Q: What does r2SCAN+rVV10 give for Sr2GaBi5 (space group I4mm)?
A: The magnitude of the Ga quadrupole coupling constant is 5.99 MHz and the maximum gallium nuclear quadrupole resonance (NQR) frequency is 2.99 MHz.

Q: What does r2SCAN+rVV10 give for C12H16CuN2O8 (space group No. 2)?
A: The nearest-neighbour H–O distance is 0.97 Å, the nearest-neighbour H–C distance is 1.08 Å, the nearest-neighbour C–O distance is 1.26 Å, the nearest-neighbour N–C distance is 1.34 Å, the NN C–C separation is 1.38 Å and the nearest-neighbour N–Cu distance is 1.98 Å.

Q: What does r2SCAN+U give for Fr2I6NaPu (space group No. 225)?
A: The electric field gradient (EFG) V_zz at iodine nuclei is 14.1 ×10²¹ V/m², the EFG asymmetry parameter η at the I site is 0.04, the magnitude of the I quadrupole coupling constant is 234 MHz and the maximum iodine nuclear quadrupole resonance (NQR) frequency is 70.1 MHz.

Task: estimate the DFT-r2SCAN result for Co2CrGe (space group No. 123).
Answer: density of states at the Fermi level 0.31 per eV per atom